Simulation summary

Formula & Space group & Functional & Mean free-carrier plasma frequency ω$_{pl}$ [eV] \\
\hline
Mo$_{2}$BC (molybdenum borocarbide) & Cmcm & r2SCAN+rVV10, from the Fermi surface & 4.87 \\
rock-salt LaO & Fm-3m & r2SCAN, from the Fermi surface & 6.75 \\
YCoAl$_{2}$ & Cmcm & r2SCAN, from the Fermi surface & 3.63 \\
Y2RuSi3 & P6/mmm & r2SCAN+rVV10, from the Fermi surface & 2.98 \\
LiSc$_{3}$Zn$_{8}$ & Pmmm & r2SCAN+rVV10, from the Fermi surface & 4.04 \\
NiBi$_{2}$ & C2/m & r2SCAN, from the Fermi surface & 4.02 \\
Hf$_{2}$TiSb & Cmcm & r2SCAN, from the Fermi surface & 2.91 \\
FeCu$_{3}$ & P4/mmm & r2SCAN, from the Fermi surface & 4.10 \\
Ca$_{3}$Tl$_{5}$ & Cmcm & r2SCAN+rVV10, from the Fermi surface & 3.34 \\
Pa$_{14}$Ni$_{8}$Cu$_{42}$Al & P$\bar{6}$ & r2SCAN, from the Fermi surface & 0.92 \\
CaMnPtGe$_{2}$ & P4/nmm & r2SCAN, from the Fermi surface & 3.75 \\
Ag7O8 & Fm-3m & r2SCAN, from the Fermi surface & 2.39 \\
Th$_{2}$Al$_{2}$C$_{3}$ & C2/m & r2SCAN, from the Fermi surface & 1.59 \\
LaRh$_{3}$B$_{2}$ & P6/mmm & r2SCAN+rVV10, from the Fermi surface & 5.04 \\
ZrMnAs & F$\bar{4}$3m & r2SCAN, from the Fermi surface & 1.81 \\
Ba$_{5}$CdSb$_{2}$ & I4/mcm & r2SCAN+rVV10, from the Fermi surface & 1.37 \\